PBEsol on HSE06 geometries predicts that interstitial H neighboring interstitial H in cubic BN (defect charge +1, electron spin 1/2, point symmetry close to C_3v) (remark: this charge is never the stable one) has a net unpaired spin on all boron atoms combined of 0.28 electrons, a net unpaired spin on all hydrogen atoms combined of 0.32 electrons and a net unpaired spin on all nitrogen atoms combined of 0.40 electrons.